{"formula": "substitutional Al at the Ni site 3.8 Å below the Si-terminated NiSi₂(111) surface", "xc": "BEEF-vdW on rescaled rev-vdW-DF2 geometries", "remark": "the same calculation in rev-vdW-DF2 missed its lab check on pure metals; metastable, as a structure with a displaced host atom lies lower", "substitution energy (Al taken from solid Al, Ni returned to ferromagnetic solid Ni) [eV]": 2.72}
{"formula": "exit-channel complex of the gas-phase AlH(CH₃)₂ + BCl₃ → AlH(CH₃)Cl + BCl₂CH₃ ligand exchange", "case": "in the singlet electronic state", "xc": "ωB97M-V//ωB97X-D3(BJ)", "remark": "not checked against measurements", "enthalpy at 298 K relative to the separated reactants [kJ/mol]": -209.4}
{"formula": "bond scission step Si(CH₃)(OC(CH₃)(CHC(CH₃)(O)))(a) → SiOC(CH₃)(CHC(CH₃)(O))(a) + CH₃(a) on the Cu(111) facet", "xc": "harmonic transition-state theory on rev-vdW-DF2", "remark": "this method missed its lab check on barriers", "log10 of the forward rate constant in s⁻¹ (200 °C)": -2.1, "log10 of the forward rate constant in s⁻¹ (300 °C)": 0.6, "log10 of the forward rate constant in s⁻¹ (400 °C)": 2.5, "log10 of the backward rate constant in s⁻¹ (300 °C, per site at unit coverages)": 10.1}
{"formula": "gas-phase dissociative electron attachment e⁻ + HfCpMe2 → HfCpMe⁻ + CH3", "xc": "B2GP-PLYP-D3(BJ)//ωB97X-D3(BJ)", "remark": "not checked against measurements; spin-contaminated", "thermochemical threshold energy at 0 K [eV]": 2.71}
{"formula": "a-InGaZnO₄ obtained at a quenching rate of 270 K ps⁻¹", "case": "Ga atom (bonded to 4 O; 3.21 Å from the defect) at an O vacancy (charge 0; the missing O was bonded to 2 In and 1 Ga; nearest metals Ga at 1.7 Å, In at 2.0 Å, In at 2.5 Å, Zn at 2.9 Å and In at 3.0 Å)", "xc": "DFT-r2SCAN", "remark": "not checked against measurements; a learned potential made the glass; with the core hole its sign may differ", "initial-state Ga 1s binding-energy shift (relative to its element's mean in the defect-free film) [eV]": 0.14, "initial-state Ga 1s binding-energy shift (relative to the same atom without the defect) [eV]": 0.03}
{"formula": "(010)-oriented monoclinic HfO₂ between two (001)-oriented TiN electrodes with O added at an areal density of 3.7 nm⁻²", "case": "O atom (bonded to 1 Nb at 1.94 Å and 2 Hf at 2.05 to 2.24 Å; bonded to the added Nb; 4.3 Å into the monoclinic HfO2(010) from the electrode's outer plane) at Nb on Hf's site (2.9 Å into the monoclinic HfO2(010) from the electrode's outer plane) in a stack", "xc": "PBEsol ΔSCF on r²SCAN geometries", "remark": "atoms' shifts narrowly missed their lab check; one small model of the interface; the oxide's binding energies are probably too high", "core-level O 1s binding energy (from the Fermi level, calibrated to one measured line) [eV]": 530.62}
{"formula": "amorphous In-Ga oxide (In:Ga = 1:1)", "case": "O atom (bonded to 1 In and 2 Ga; 3.33 Å from the defect) at an O vacancy (charge +2; the missing O was bonded to 2 In and 1 Ga; nearest metals In at 2.1 Å, In at 2.4 Å, Ga at 2.6 Å, Ga at 3.6 Å and In at 3.7 Å)", "xc": "LAK on r²SCAN geometries", "remark": "such values missed their lab check; a learned potential made the glass; includes a lasting rearrangement of the glass", "quadrupole coupling C_Q of ¹⁷O [MHz]": 5.71}
{"formula": "gaseous Nb(NMe2)", "case": "name: (dimethylamido)niobium", "xc": "PBE0-D3(BJ)//ωB97X-D3(BJ)", "remark": "the triplet is spin-contaminated, so the true gap may differ much", "electronic energy of the triplet relative to the quintet [eV]": 0.59}
{"formula": "gas-phase ion-pair formation e⁻ + ZrCl4(NMe3) → ZrCl4⁻ + NMe3⁺ + e⁻", "xc": "B2GP-PLYP-D3(BJ)//ωB97X-D3(BJ)", "remark": "not checked against measurements", "thermochemical threshold energy at 0 K [eV]": 7.32}
{"formula": "alpha-quartz SiO2", "sg": "P3221", "case": "Ga on Si's site next to interstitial H, net spin 1 μB at charge -1 and 0 μB at charge -2, in a metastable form at charge -1", "xc": "DFT-r2SCAN", "remark": "one charge is never the lowest (negative U); the pair isn't bound at some charges; such values missed their lab check", "relaxation energy (charge -1, from the geometry of charge -2) [eV]": 2.28, "relaxation energy (charge -2, from the geometry of charge -1) [eV]": 2.45}
{"formula": "an isolated pair of neutral Te and Lu atoms", "case": "lowest electronic state found, relative to the separate atoms", "xc": "scalar-relativistic r²SCAN", "remark": "not checked against measurements", "interaction energy (0.4 Å apart) [eV]": 8121.7, "interaction energy (0.45 Å apart) [eV]": 5578.9, "interaction energy (0.5 Å apart) [eV]": 3951.4, "interaction energy (0.6 Å apart) [eV]": 2139.5, "interaction energy (0.7 Å apart) [eV]": 1221.4, "interaction energy (0.8 Å apart) [eV]": 718.6}
{"formula": "AlH(CH₃)₂Cl* + TiCl₃* ⟶ Al(CH₃)₂Cl* + TiHCl₃* step at the Al-terminated γ-TiAl (110) slab", "xc": "harmonic transition-state theory on optB88-vdW//rev-vdW-DF2", "remark": "the same calculation in rev-vdW-DF2 missed its lab check on barriers; a bond is so stretched that an adsorbate may be little more than its pieces; the barrier may be far too high, as the path may not begin at the reactant's lowest pose; the path may not begin at the reactant's pose; no saddle, as the path falls straight to the products", "log10 of the forward rate constant in s⁻¹ (200 °C, per site at unit coverages)": 7.8, "log10 of the forward rate constant in s⁻¹ (300 °C, per site at unit coverages)": 8.7, "log10 of the forward rate constant in s⁻¹ (400 °C, per site at unit coverages)": 9.3}